Calculated properties

Crystal & Symmetry & Functional & Imaginary part of the dielectric constant due to interband transitions at 3 eV & Imaginary part of the dielectric constant due to interband transitions at 5 eV \\
\hline
Hf1 Zn5 & No. 189 & r2SCAN & 16 & 13 \\